## C₂H₄/α-cristobalite SiO₂(101) with 4.9 Si–CH₃ nm⁻², molecular adsorption, coverage 0.61 nm⁻²
RPBE-D3//r2SCAN+rVV10 results
remark: not checked against measurements
adsorption energy (negative if bound): -0.24 eV